DFT results

When AgLa2Si (No. 11) is calculated with r²SCAN, the electrons per atom (filled shells, La 5d) is 2.1, the band centre from the Fermi level (filled shells, La 5d) is -1.73 eV, the electrons per atom (filled shells, La 4f) is 0.1, the band centre from the Fermi level (filled shells, La 4f) is -1.42 eV, the electrons per atom (filled shells, Ag 4d) is 9.7 and the band centre from the Fermi level (filled shells, Ag 4d) is -5.30 eV.
We ran r²SCAN on CrMo5 (No. 65) and found that its electrons per atom (filled shells, Mo 4d) is 5.2, its band centre from the Fermi level (filled shells, Mo 4d) is -2.96 eV, its electrons per atom (filled shells, Cr 3d) is 5.0 and its band centre from the Fermi level (filled shells, Cr 3d) is -2.22 eV.
We ran r²SCAN on Ca2MgPd4Ga3 (P-4m2) and found that its electrons per atom (filled shells, Pd 4d) is 9.4, its band centre from the Fermi level (filled shells, Pd 4d) is -3.47 eV, its electrons per atom (filled shells, Ga 4s) is 1.4, its band centre from the Fermi level (filled shells, Ga 4s) is -6.54 eV, its electrons per atom (filled shells, Ga 4p) is 2.5 and its band centre from the Fermi level (filled shells, Ga 4p) is -2.80 eV.
We ran r²SCAN on TlHCO2 (No. 52) and found that its electrons per atom (filled shells, Tl 6s) is 1.9, its band centre from the valence band top (filled shells, Tl 6s) is -2.83 eV, its electrons per atom (filled shells, Tl 6p) is 0.6, its band centre from the valence band top (filled shells, Tl 6p) is -3.07 eV, its electrons per atom (filled shells, H 1s) is 0.8 and its band centre from the valence band top (filled shells, H 1s) is -6.03 eV.
We ran r²SCAN on Sr2FeGa3 (P63/mmc) and found that its electrons per atom (filled shells, Fe 3d) is 6.6, its band centre from the Fermi level (filled shells, Fe 3d) is -2.66 eV, its electrons per atom (filled shells, Ga 4s) is 1.4, its band centre from the Fermi level (filled shells, Ga 4s) is -5.92 eV, its electrons per atom (filled shells, Ga 4p) is 2.7 and its band centre from the Fermi level (filled shells, Ga 4p) is -2.16 eV.
We ran r²SCAN on Pt2MoGe3 (No. 26) and found that its electrons per atom (filled shells, Ge 4p) is 2.7 and its band centre from the Fermi level (filled shells, Ge 4p) is -4.35 eV.
When RhRuMnZr (No. 216) is calculated with r²SCAN, the electrons per atom (filled shells, Rh 4d) is 8.4 and the band centre from the Fermi level (filled shells, Rh 4d) is -2.82 eV.
We ran r²SCAN on IrRhMgGe (No. 216) and found that its electrons per atom (filled shells, Ge 4p) is 3.0 and its band centre from the Fermi level (filled shells, Ge 4p) is -5.40 eV.
When RhCaGe2 (No. 71) is calculated with r²SCAN, the electrons per atom (filled shells, Rh 4d) is 8.5, the band centre from the Fermi level (filled shells, Rh 4d) is -2.62 eV, the electrons per atom (filled shells, Ge 4s) is 1.5, the band centre from the Fermi level (filled shells, Ge 4s) is -8.52 eV, the electrons per atom (filled shells, Ge 4p) is 2.9 and the band centre from the Fermi level (filled shells, Ge 4p) is -2.87 eV.
We ran r2SCAN+rVV10 on LaCsTeBr2 (No. 63) and found that its electrons per atom (filled shells, Cs 5p) is 6.0, its band centre from the valence band top (filled shells, Cs 5p) is -7.21 eV, its electrons per atom (filled shells, La 5d) is 1.7, its electrons per atom (filled shells, La 4f) is 0.2, its band centre from the valence band top (filled shells, La 4f) is -0.93 eV and its electrons per atom (filled shells, Te 5s) is 1.7.
We ran r2SCAN+U+rVV10 on VCl4 (No. 2) and found that its electrons per atom (filled shells, V 3d) is 3.4, its band centre from the valence band top (filled shells, V 3d) is -3.31 eV, its electrons per atom (filled shells, Cl 3p) is 5.3 and its band centre from the valence band top (filled shells, Cl 3p) is -3.06 eV.
We ran r²SCAN on KGa(CO3)2 (R-3) and found that its electrons per atom (filled shells, C 2p) is 1.4, its band centre from the valence band top (filled shells, C 2p) is -5.90 eV, its electrons per atom (filled shells, O 2p) is 4.8 and its band centre from the valence band top (filled shells, O 2p) is -3.04 eV.
We ran r²SCAN on Pd3IrGe4 (No. 6) and found that its electrons per atom (filled shells, Ir 5d) is 8.1, its band centre from the Fermi level (filled shells, Ir 5d) is -3.27 eV, its electrons per atom (filled shells, Pd 4d) is 9.2, its band centre from the Fermi level (filled shells, Pd 4d) is -3.92 eV, its electrons per atom (filled shells, Ge 4s) is 1.5 and its band centre from the Fermi level (filled shells, Ge 4s) is -9.09 eV.
When Y5As4S (No. 87) is calculated with r²SCAN, the electrons per atom (filled shells, Y 4d) is 2.0, the electrons per atom (filled shells, As 4s) is 1.5, the band centre from the Fermi level (filled shells, As 4s) is -11.10 eV, the electrons per atom (filled shells, As 4p) is 4.0, the band centre from the Fermi level (filled shells, As 4p) is -3.00 eV and the electrons per atom (filled shells, S 3p) is 4.7.
When Mg2PdPt5 (Pbam) is calculated with r²SCAN, the electrons per atom (filled shells, Pd 4d) is 9.4, the band centre from the Fermi level (filled shells, Pd 4d) is -2.96 eV, the electrons per atom (filled shells, Pt 5d) is 9.1 and the band centre from the Fermi level (filled shells, Pt 5d) is -3.25 eV.
We ran r²SCAN on K4Zn2GeSi (Amm2) and found that its electrons per atom (filled shells, K 3p) is 6.0, its band centre from the valence band top (filled shells, K 3p) is -15.35 eV, its electrons per atom (filled shells, Zn 3d) is 10, its band centre from the valence band top (filled shells, Zn 3d) is -7.16 eV, its electrons per atom (filled shells, Ge 4s) is 1.7 and its band centre from the valence band top (filled shells, Ge 4s) is -7.65 eV.